Relaxed structures from a DFT study of these cases:
- an O vacancy with added H near the interface of amorphous HfO2 on amorphous In3GaZn2O8
- an O vacancy near the interface of amorphous HfO2 on amorphous In3GaZn2O8

They can include metastable forms and reference structures, such as a clean host or a free molecule. Learned potentials proposed many of the starting structures, and made any amorphous part.

A periodic cell (Ga10Hf40In30O159Zn20, charge +2), relaxed in HSE06:
259
Lattice="11 0 0 0 11 0 0 0 26.6804" pbc="T T T"
O 4.382 5.777 0.343
In 1.73 9.23 0.271
O 5.065 10.993 0.532
Ga 0.844 4.055 0.744
O 3.487 8.279 0.74
In 9.651 1.797 0.932
O 10.518 5.371 0.907
Zn 5.064 1.845 1.105
O 0.426 7.763 1.126
O 7.042 5.293 1.427
Zn 6.92 7.384 1.432
O 7.439 9.658 1.489
O 8.875 7.342 1.609
In 9.635 9.383 1.784
In 1.915 0.918 1.944
O 0.625 2.575 1.919
O 1.962 5.057 1.945
O 0.721 10.188 1.915
In 4.851 9.508 1.976
In 3.662 6.523 2.103
Zn 7.22 0.377 2.345
In 8.91 5.233 2.327
Zn 5.906 4.111 2.388
Ga 0.748 6.434 2.402
O 9.26 0.392 2.458
O 3.573 2.122 2.468
O 6.446 2.259 2.483
O 9.196 3.181 2.757
O 5.382 7.615 2.769
O 3.115 10.39 2.97
Zn 3.021 3.808 3.247
O 2.12 7.323 3.315
O 4.606 5.027 3.447
O 10.514 5.909 3.642
O 5.747 10.674 3.594
In 1.544 9.223 3.725
Zn 4.197 0.83 3.893
Zn 7.767 2.442 3.902
O 10.285 9.085 3.902
In 0.018 3.326 3.979
O 7.927 5.594 4.234
O 0.688 1.252 4.327
In 9.947 0.117 4.482
In 5.765 6.565 4.634
In 9.232 7.356 4.59
O 1.842 4.002 4.736
O 7.993 0.645 4.849
O 7.286 8.065 4.852
In 6.61 9.878 5.336
O 3.489 1.264 5.593
O 7.028 3.066 5.61
O 9.799 3.622 5.638
Ga 8.072 4.607 5.824
O 3.83 6.952 5.752
O 1.847 9.359 5.824
In 2.589 5.296 6.152
In 1.529 0.94 6.261
O 6.321 5.484 6.3
O 10.568 0.01 6.53
O 10.011 7.709 6.473
O 4.778 9.689 6.501
Ga 3.343 8.498 6.622
In 7.621 1.382 6.795
Zn 5.438 3.576 6.784
Zn 0.177 9.155 6.907
Ga 4.302 0.418 7.017
O 7.49 10.328 7.176
O 3.741 4.204 7.436
O 5.637 1.543 7.496
O 8.81 5.124 7.526
O 1.027 5.507 7.472
In 10.683 3.906 7.564
O 0.785 2.14 7.904
Ga 9.252 6.901 7.888
O 2.777 0.249 8.014
O 8.931 2.207 8.1
Zn 6.33 6.059 8.107
O 2.89 8.117 8.409
O 7.625 7.463 8.469
In 10.218 0.589 8.628
O 6.22 3.979 8.6
O 0.307 9.739 8.819
Zn 1.44 6.702 8.988
In 7.172 9.401 9.009
Zn 2.171 1.969 9.265
In 8.108 3.799 9.336
O 10.429 7.014 9.323
Zn 5.766 1.797 9.505
In 4.207 4.46 9.484
In 2.283 9.845 9.596
O 10.132 4.274 9.746
O 5.419 6.158 9.816
O 8.977 10.075 9.822
O 3.994 2.439 9.869
O 6.301 0.005 10.047
O 2.728 5.873 10.264
Ga 10.378 8.819 10.338
O 10.04 1.336 10.595
In 4.079 7.515 10.571
O 1.978 0.579 10.7
O 7.268 2.467 10.668
Ga 9.773 5.936 10.818
O 1.206 8.227 10.83
O 6.145 8.582 10.76
O 1.692 3.164 11
O 8.043 5.14 11.118
O 3.712 9.448 11.102
In 8.138 0.624 11.247
O 9.085 7.65 11.341
In 10.705 3.116 11.454
In 6.971 6.85 11.476
Ga 5.388 10.211 11.573
Zn 0.495 0.417 11.872
In 3.42 1.919 11.885
O 3.992 4.045 12.15
In 2.074 4.919 12.058
O 10.825 5.225 12.183
O 10.614 9.75 12.205
O 5.27 1.002 12.299
Zn 7.11 3.379 12.352
O 4.995 6.822 12.521
O 7.54 10.237 12.704
In 1.155 8.383 12.901
O 10.786 1.761 13.066
O 7.796 1.79 13.211
In 8.979 8.779 13.165
Ga 4.79 5.177 13.309
O 2.465 0.986 13.496
O 2.116 6.527 13.479
O 5.09 9.909 13.58
O 7.447 7.442 13.689
O 6.376 4.383 13.755
O 1.263 3.944 13.926
Zn 5.651 8.121 13.91
O 10.524 7.548 13.952
Hf 6.386 0.517 14.129
Zn 9.341 1.35 14.348
Hf 0.158 5.625 14.328
Zn 3.341 10.447 14.309
Hf 1.148 2 14.71
O 2.181 8.819 14.708
O 5.119 1.954 15.068
O 4.185 5.303 15.063
O 9.423 5.28 15.245
O 8.148 0.181 15.305
Zn 7.922 6.568 15.337
O 0.545 0.107 15.436
Hf 3.04 7.017 15.428
O 10.336 2.563 15.516
Hf 5.731 3.864 15.723
O 4.832 7.989 15.653
O 1.296 6.036 15.99
O 2.428 2.424 16.223
O 5.902 10.816 16.185
O 7.433 2.688 16.257
O 3.14 10.732 16.287
O 6.834 5.369 16.449
Hf 9.149 3.744 16.572
Hf 1.342 9.853 16.631
Hf 4.36 1.217 16.862
O 7.655 7.897 16.908
Hf 7.78 0.78 17.197
Hf 5.809 8.943 17.16
O 4.699 3.379 17.353
O 2.578 7.803 17.36
O 10.79 8.203 17.352
O 0.116 4.165 17.589
O 9.487 10.664 17.67
Hf 1.982 3.325 17.917
Hf 0.879 6.575 17.93
O 9.23 2.11 18.166
O 8.695 4.777 18.213
O 5.967 1.25 18.325
Hf 9.039 8.762 18.294
Hf 7.041 6.032 18.372
O 5.363 7.406 18.434
O 4.525 9.888 18.511
O 7.229 9.972 18.456
O 1.279 10.707 18.468
O 3.349 1.89 18.674
O 2.247 5.138 18.812
O 0.861 2.156 19.111
Hf 10.47 0.565 19.221
O 6.008 4.787 19.371
Hf 3.692 8.152 19.442
Hf 5.243 2.976 19.462
Hf 10.09 3.697 19.455
O 8.346 7.202 19.481
O 10.733 5.885 19.575
O 1.544 7.667 19.729
O 10.061 9.432 19.945
Hf 5.921 10.716 20.004
Hf 2.497 0.674 20.092
O 6.826 2.407 20.517
O 4.516 1.021 20.715
O 9.826 1.951 20.679
O 8.728 4.507 20.727
O 3.651 6.576 20.729
O 2.708 9.703 20.726
Hf 1.566 5.73 20.754
O 5.081 9.043 20.903
O 0.621 0.178 20.993
O 0.504 3.971 21.061
O 4.309 3.68 21.174
Hf 9.314 6.35 21.154
Hf 0.703 9.073 21.201
O 7.369 10.613 21.328
O 2.296 1.905 21.722
O 0.144 6.968 21.906
Hf 7.502 3.466 21.986
Hf 0.304 2.111 22.095
O 8.048 7.606 22.099
Hf 4.438 5.474 22.279
O 6.447 5.194 22.402
O 2.291 5.611 22.616
Hf 3.918 9.125 22.609
Hf 4.162 2.132 22.663
Hf 8.217 9.519 22.658
O 1.979 8.557 22.822
O 10.236 9.392 22.779
O 4.228 0.018 23.12
O 8.9 5.374 23.08
O 6.213 2.338 23.249
O 8.925 2.606 23.256
O 4.825 7.372 23.291
O 0.604 0.659 23.718
O 4.072 4.022 23.669
O 0.446 3.228 23.819
Hf 7.294 6.582 23.814
Hf 1.374 6.879 23.87
O 8.638 10.905 24.231
O 7.304 8.64 24.271
Hf 9.744 4.201 24.542
O 3.217 1.794 24.558
Hf 7.558 1.685 24.662
Hf 10.521 10.235 24.691
O 6.153 0.185 24.944
O 10.955 5.901 24.921
O 3.756 9.189 24.855
O 5.777 5.796 25
O 2.83 6.312 25.091
O 0.603 8.498 25.248
Hf 4.146 0.101 25.269
Hf 1.193 1.884 25.259
O 8.054 3.496 25.46
O 8.432 6.24 25.498
Hf 3.865 4.342 25.63
Hf 4.524 7.391 25.602
Hf 7.31 9.891 26.09
O 10.875 0.546 26.192
O 10.611 3.102 26.206
O 9.313 9.138 26.227
O 2.18 3.493 26.279
Zn 6.786 4.676 26.298
O 5.271 3.197 26.45
Hf 10.045 7.094 26.371
O 2.403 0.282 26.524
O 7.978 0.947 26.608
O 6.067 8.296 26.571

A periodic cell (Ga10Hf40In30O159Zn20), relaxed in HSE06:
259
Lattice="11 0 0 0 11 0 0 0 26.6804" pbc="T T T"
O 4.385 5.787 0.328
In 1.738 9.248 0.277
O 5.065 0.011 0.535
Ga 0.844 4.069 0.744
O 3.502 8.296 0.724
In 9.647 1.819 0.945
O 10.518 5.386 0.891
Zn 5.08 1.864 1.135
O 0.435 7.773 1.105
O 7.048 5.308 1.413
Zn 6.918 7.397 1.427
O 7.448 9.69 1.481
O 8.876 7.368 1.563
In 9.638 9.411 1.788
O 0.628 2.587 1.908
O 1.962 5.071 1.935
O 0.725 10.2 1.91
In 1.912 0.933 1.983
In 4.845 9.537 1.993
In 3.671 6.532 2.092
In 8.917 5.27 2.325
Zn 7.231 0.382 2.409
Zn 5.955 4.138 2.448
Ga 0.758 6.458 2.394
O 9.265 0.419 2.474
O 3.582 2.128 2.487
O 6.487 2.289 2.472
O 9.208 3.213 2.732
O 5.385 7.636 2.747
O 3.109 10.398 2.983
Zn 3.04 3.821 3.265
O 2.135 7.354 3.273
O 4.609 5.051 3.427
O 10.507 5.975 3.627
O 5.745 10.701 3.598
In 1.535 9.233 3.754
Zn 7.809 2.466 3.918
O 10.273 9.118 3.88
Zn 4.179 0.826 3.951
In 0.022 3.346 3.991
O 7.907 5.648 4.193
O 0.692 1.28 4.324
In 9.948 0.14 4.526
In 5.738 6.626 4.649
In 9.217 7.398 4.605
O 1.842 4.044 4.725
O 7.268 8.127 4.825
O 7.994 0.682 4.875
In 6.615 9.934 5.382
O 3.472 1.285 5.624
O 7.027 3.111 5.582
O 9.787 3.684 5.603
O 3.814 6.973 5.714
Ga 8.055 4.667 5.802
O 1.819 9.264 5.821
In 2.561 5.332 6.179
In 1.51 1.087 6.318
O 6.292 5.512 6.271
O 4.751 9.72 6.429
O 10.587 0.065 6.545
O 9.937 7.862 6.464
Ga 3.35 8.506 6.624
Zn 5.449 3.598 6.781
In 7.567 1.47 6.851
Zn 0.2 9.213 6.952
Ga 4.258 0.402 7.092
O 7.456 10.427 7.222
O 3.768 4.254 7.4
O 8.776 5.279 7.418
O 5.565 1.613 7.467
O 1.002 5.573 7.474
In 10.582 3.998 7.614
Ga 9.127 7.039 7.85
O 2.656 0.197 7.939
O 0.783 2.258 7.929
O 9.006 2.312 8.002
Zn 6.421 6.044 8.113
O 7.498 7.616 8.426
O 2.937 8.121 8.414
In 10.121 0.618 8.639
O 6.301 4.062 8.611
O 0.259 9.797 8.861
Zn 1.376 6.728 9.029
In 6.938 9.525 9.047
O 10.309 7.071 9.255
Zn 1.956 2.086 9.448
In 4.298 4.461 9.419
Zn 5.503 1.489 9.55
In 8.063 3.572 9.549
O 5.133 10.564 9.53
In 2.322 9.829 9.561
O 10.055 4.309 9.716
O 5.421 6.235 9.81
O 8.822 10.109 9.83
O 3.874 2.508 9.867
O 7.28 1.776 10.142
O 2.733 5.75 10.199
Ga 10.314 8.806 10.273
O 10.182 1.305 10.611
In 3.98 7.419 10.605
O 1.194 8.071 10.643
O 2.135 0.525 10.722
Ga 9.754 5.901 10.751
O 6.134 8.711 10.924
O 7.971 5.14 11.11
O 1.457 3.029 11.219
O 9.024 7.624 11.307
In 8.36 0.629 11.445
In 6.947 6.89 11.411
O 3.404 9.185 11.44
Ga 5.038 10.145 11.483
Zn 0.571 0.386 11.784
In 3.438 1.933 11.908
In 10.412 3.109 11.852
In 2.017 4.867 11.98
O 10.713 9.647 12.047
O 5.256 0.883 12.085
O 10.991 5.628 12.126
O 3.933 4.009 12.218
O 5.029 6.767 12.522
In 1.306 8.329 12.729
Zn 7.996 3.685 12.797
O 7.777 10.245 12.872
O 7.657 1.806 13.142
In 9.075 8.688 13.133
O 10.809 1.37 13.229
Ga 4.892 5.1 13.274
O 2.197 6.491 13.461
O 2.591 1.022 13.584
O 5.131 9.926 13.581
O 7.484 7.421 13.698
O 6.495 4.394 13.822
O 1.121 3.917 13.902
Zn 5.699 8.134 13.858
O 10.645 7.671 14.023
Hf 6.453 0.519 14.061
Hf 0.156 5.722 14.247
Zn 3.38 10.402 14.314
Zn 9.765 0.713 14.73
Hf 1.188 2.036 14.659
O 2.24 8.787 14.669
O 4.225 5.255 15.033
O 5.163 1.948 15.066
O 9.443 5.259 15.2
Zn 7.889 6.528 15.322
O 8.111 0.19 15.38
Hf 3.082 6.979 15.361
O 0.514 10.998 15.484
O 10.401 2.426 15.613
O 4.869 7.97 15.633
Hf 5.757 3.861 15.72
O 1.32 6.035 15.95
O 2.453 2.397 16.222
O 5.898 10.817 16.233
O 7.461 2.718 16.314
O 3.15 10.715 16.303
Hf 9.23 3.705 16.525
O 6.794 5.406 16.471
Hf 1.409 9.767 16.646
Hf 4.373 1.214 16.835
O 7.67 7.902 16.921
Hf 5.822 8.933 17.14
Hf 7.75 0.81 17.245
O 2.585 7.796 17.343
O 4.693 3.375 17.361
O 10.801 8.181 17.371
O 0.155 4.181 17.584
O 9.471 10.672 17.685
Hf 2.018 3.309 17.904
Hf 0.901 6.542 17.893
O 9.252 2.111 18.197
O 8.724 4.765 18.165
O 5.959 1.25 18.349
Hf 9.045 8.761 18.288
Hf 7.065 6.018 18.371
O 5.377 7.399 18.44
O 4.526 9.868 18.525
O 7.228 9.964 18.485
O 1.292 10.668 18.478
O 3.36 1.877 18.678
O 2.272 5.132 18.806
O 0.88 2.147 19.096
Hf 10.489 0.563 19.213
Hf 10.1 3.698 19.436
O 6.025 4.78 19.375
Hf 3.708 8.138 19.429
Hf 5.246 2.975 19.458
O 8.369 7.197 19.481
O 10.751 5.877 19.566
O 1.561 7.66 19.722
O 10.065 9.431 19.952
Hf 5.918 10.695 20.004
Hf 2.508 0.662 20.085
O 6.836 2.417 20.519
O 4.524 1.017 20.722
O 9.847 1.95 20.683
O 8.733 4.51 20.702
Hf 1.58 5.729 20.738
O 3.664 6.563 20.725
O 2.724 9.696 20.731
O 5.092 9.027 20.915
O 0.636 0.176 20.993
O 0.517 3.97 21.054
Hf 9.332 6.348 21.14
O 4.312 3.682 21.174
Hf 0.716 9.07 21.185
O 7.363 10.617 21.339
O 2.308 1.904 21.715
O 0.156 6.971 21.897
Hf 7.513 3.478 21.98
Hf 0.32 2.117 22.09
O 8.068 7.605 22.092
Hf 4.442 5.477 22.279
O 6.452 5.203 22.396
O 2.295 5.614 22.609
Hf 3.923 9.134 22.608
Hf 8.233 9.52 22.649
Hf 4.169 2.132 22.659
O 1.985 8.563 22.82
O 10.252 9.395 22.776
O 4.234 0.026 23.123
O 8.906 5.366 23.061
O 6.218 2.349 23.242
O 8.93 2.612 23.252
O 4.825 7.377 23.291
O 0.616 0.668 23.718
O 4.075 4.026 23.666
O 0.448 3.235 23.816
Hf 7.305 6.588 23.807
Hf 1.38 6.886 23.861
O 8.646 10.914 24.214
O 7.315 8.648 24.258
Hf 9.748 4.213 24.541
O 3.218 1.801 24.554
Hf 7.567 1.693 24.653
Hf 10.529 10.244 24.686
O 6.159 0.196 24.942
O 10.962 5.911 24.909
O 3.766 9.203 24.852
O 5.788 5.803 24.994
O 2.837 6.323 25.079
O 0.613 8.511 25.241
Hf 4.15 0.115 25.278
Hf 1.194 1.89 25.265
O 8.049 3.513 25.445
O 8.45 6.245 25.472
Hf 3.866 4.348 25.626
Hf 4.533 7.403 25.597
Hf 7.32 9.909 26.09
O 10.875 0.556 26.186
O 10.608 3.112 26.201
O 9.32 9.158 26.212
O 2.176 3.51 26.269
Zn 6.77 4.666 26.302
O 5.263 3.187 26.431
Hf 10.05 7.114 26.364
O 2.406 0.3 26.525
O 7.998 0.963 26.585
O 6.085 8.305 26.552

A periodic cell (Ga10Hf40In30O159Zn20, charge +1, net moment 1 μB), relaxed in HSE06:
259
Lattice="11 0 0 0 11 0 0 0 26.6804" pbc="T T T"
O 4.377 5.764 0.332
In 1.732 9.227 0.275
O 5.07 10.984 0.517
Ga 0.836 4.054 0.74
O 3.494 8.272 0.725
In 9.642 1.796 0.933
O 10.504 5.361 0.884
Zn 5.075 1.839 1.108
O 0.437 7.742 1.109
O 7.036 5.284 1.42
Zn 6.916 7.376 1.427
O 7.433 9.661 1.483
O 8.873 7.338 1.574
In 9.634 9.376 1.785
O 0.618 2.568 1.899
O 1.958 5.054 1.938
O 0.72 10.173 1.905
In 1.903 0.913 1.965
In 4.85 9.508 1.977
In 3.667 6.514 2.099
In 8.909 5.234 2.319
Zn 7.229 0.357 2.399
Zn 5.928 4.107 2.43
Ga 0.755 6.436 2.406
O 9.263 0.384 2.451
O 3.575 2.117 2.462
O 6.454 2.252 2.479
O 9.195 3.179 2.738
O 5.386 7.611 2.754
O 3.116 10.385 2.967
Zn 3.023 3.801 3.25
O 2.13 7.325 3.308
O 4.603 5.026 3.448
O 10.51 5.909 3.631
O 5.742 10.662 3.6
In 1.548 9.222 3.746
Zn 4.2 0.83 3.895
Zn 7.78 2.447 3.903
O 10.284 9.07 3.893
In 0.016 3.318 3.976
O 7.916 5.587 4.22
O 0.702 1.244 4.307
In 9.954 0.105 4.483
In 5.757 6.572 4.639
In 9.232 7.351 4.603
O 1.839 3.999 4.733
O 7.994 0.643 4.837
O 7.283 8.06 4.854
In 6.612 9.873 5.352
O 3.5 1.26 5.599
O 7.02 3.068 5.603
O 9.789 3.626 5.631
Ga 8.066 4.61 5.822
O 3.838 6.953 5.76
O 1.861 9.351 5.847
In 2.585 5.298 6.149
In 1.534 0.95 6.26
O 6.325 5.486 6.304
O 10.577 0.013 6.532
O 10.008 7.715 6.486
O 4.793 9.683 6.537
Ga 3.356 8.492 6.645
In 7.625 1.386 6.787
Zn 5.434 3.574 6.78
Zn 0.185 9.156 6.915
Ga 4.309 0.416 7.028
O 7.515 10.331 7.182
O 3.734 4.199 7.435
O 5.644 1.546 7.505
O 8.808 5.125 7.53
O 1.024 5.515 7.473
In 10.683 3.908 7.556
O 0.787 2.144 7.909
Ga 9.251 6.901 7.898
O 2.784 0.257 8.029
O 8.932 2.214 8.099
Zn 6.329 6.062 8.11
O 2.914 8.113 8.444
O 7.626 7.457 8.499
In 10.213 0.59 8.624
O 6.213 3.986 8.603
O 0.307 9.74 8.832
Zn 1.438 6.701 8.991
In 7.165 9.407 9.008
Zn 2.176 1.969 9.264
In 8.106 3.8 9.331
O 10.428 7.015 9.335
Zn 5.765 1.806 9.505
In 4.202 4.466 9.475
In 2.283 9.853 9.605
O 10.126 4.283 9.758
O 5.421 6.161 9.828
O 8.97 10.071 9.835
O 3.993 2.446 9.88
O 6.29 0.009 10.054
O 2.726 5.87 10.27
Ga 10.374 8.816 10.339
O 10.036 1.334 10.599
In 4.07 7.524 10.556
O 1.979 0.586 10.713
O 7.267 2.472 10.67
Ga 9.769 5.934 10.829
O 1.202 8.226 10.84
O 6.135 8.591 10.768
O 1.689 3.166 11.014
O 8.037 5.127 11.149
O 3.698 9.45 11.131
In 8.129 0.626 11.242
O 9.076 7.644 11.35
In 10.701 3.117 11.452
In 6.962 6.85 11.459
Ga 5.375 10.215 11.576
Zn 0.48 0.416 11.86
In 3.417 1.923 11.89
In 2.074 4.923 12.062
O 3.984 4.042 12.175
O 10.825 5.229 12.197
O 10.611 9.75 12.217
O 5.266 1.002 12.31
Zn 7.149 3.415 12.349
O 4.99 6.824 12.525
O 7.545 10.248 12.716
In 1.156 8.389 12.906
O 10.791 1.761 13.068
O 7.793 1.807 13.217
In 8.974 8.779 13.166
Ga 4.793 5.18 13.313
O 2.474 0.993 13.512
O 2.114 6.529 13.491
O 5.093 9.912 13.591
O 7.444 7.446 13.696
O 6.378 4.385 13.767
O 1.262 3.948 13.943
Zn 5.648 8.121 13.905
O 10.524 7.554 13.963
Hf 6.386 0.525 14.124
Zn 9.34 1.351 14.339
Hf 0.157 5.631 14.33
Zn 3.343 10.447 14.31
Hf 1.148 2.004 14.708
O 2.18 8.822 14.718
O 5.119 1.959 15.076
O 4.184 5.305 15.071
O 9.421 5.279 15.245
O 8.148 0.191 15.309
Zn 7.919 6.567 15.334
O 0.545 0.109 15.441
Hf 3.04 7.016 15.429
O 10.332 2.556 15.52
Hf 5.729 3.868 15.726
O 4.831 7.991 15.655
O 1.297 6.038 15.996
O 2.429 2.422 16.226
O 5.904 10.82 16.188
O 7.43 2.695 16.267
O 3.142 10.732 16.291
O 6.828 5.377 16.452
Hf 9.151 3.744 16.57
Hf 1.344 9.854 16.629
Hf 4.36 1.219 16.862
O 7.656 7.901 16.909
Hf 7.779 0.784 17.197
Hf 5.81 8.945 17.156
O 4.691 3.384 17.357
O 2.582 7.802 17.366
O 10.791 8.207 17.353
O 0.118 4.162 17.588
O 9.487 10.667 17.67
Hf 1.987 3.326 17.917
Hf 0.881 6.578 17.932
O 9.23 2.112 18.167
O 8.699 4.783 18.207
O 5.966 1.252 18.326
Hf 9.039 8.765 18.292
Hf 7.044 6.036 18.371
O 5.367 7.41 18.436
O 4.527 9.889 18.51
O 7.23 9.975 18.456
O 1.279 10.707 18.469
O 3.349 1.89 18.675
O 2.248 5.141 18.811
O 0.863 2.157 19.109
Hf 10.472 0.567 19.22
O 6.008 4.791 19.366
Hf 3.692 8.155 19.439
Hf 5.244 2.98 19.462
Hf 10.092 3.698 19.452
O 8.35 7.205 19.479
O 10.734 5.886 19.571
O 1.544 7.669 19.73
O 10.06 9.435 19.943
Hf 5.92 10.718 20.002
Hf 2.496 0.675 20.093
O 6.829 2.415 20.513
O 4.518 1.024 20.714
O 9.828 1.952 20.677
O 8.725 4.507 20.714
O 3.653 6.577 20.724
O 2.71 9.704 20.722
Hf 1.566 5.731 20.753
O 5.083 9.045 20.901
O 0.621 0.178 20.992
O 0.502 3.973 21.058
O 4.304 3.683 21.167
Hf 9.315 6.347 21.154
Hf 0.703 9.074 21.201
O 7.37 10.614 21.322
O 2.294 1.908 21.718
O 0.145 6.967 21.901
Hf 7.507 3.471 21.986
Hf 0.302 2.111 22.099
O 8.051 7.603 22.092
Hf 4.437 5.477 22.277
O 6.445 5.195 22.395
O 2.291 5.613 22.611
Hf 3.92 9.126 22.61
Hf 4.161 2.134 22.661
Hf 8.22 9.518 22.652
O 1.981 8.558 22.815
O 10.239 9.388 22.773
O 4.221 0.021 23.113
O 8.897 5.365 23.066
O 6.211 2.339 23.236
O 8.93 2.604 23.248
O 4.829 7.37 23.282
O 0.602 0.66 23.713
O 4.07 4.024 23.66
O 0.447 3.23 23.813
Hf 7.293 6.582 23.812
Hf 1.373 6.881 23.871
O 8.642 10.907 24.212
O 7.306 8.641 24.259
Hf 9.742 4.202 24.543
O 3.216 1.798 24.552
Hf 7.558 1.68 24.653
Hf 10.519 10.233 24.691
O 3.766 9.188 24.844
O 6.152 0.182 24.927
O 10.955 5.9 24.909
O 5.777 5.791 24.993
O 2.83 6.312 25.079
O 0.606 8.498 25.24
Hf 4.144 0.102 25.267
Hf 1.19 1.879 25.261
O 8.043 3.5 25.441
O 8.438 6.232 25.477
Hf 3.862 4.331 25.624
Hf 4.524 7.386 25.601
Hf 7.305 9.895 26.091
O 10.873 0.54 26.185
O 10.603 3.093 26.191
O 9.309 9.138 26.213
O 2.17 3.497 26.267
Zn 6.769 4.657 26.3
O 5.265 3.17 26.418
Hf 10.042 7.092 26.367
O 2.402 0.282 26.513
O 7.982 0.946 26.584
O 6.078 8.283 26.552
